r2SCAN gives Nb4Sn3 (space group No. 139) a net magnetization of 0.00 Bohr magnetons per atom. r2SCAN+rVV10 predicts that the CuAlS2 (110)/rhombohedral LaAlO3 (11-20) interface has an interface separation energy of 1.68 J m-2, a minimum interfacial distance of 1.87 Å and an interface dipole of 1.51 eV.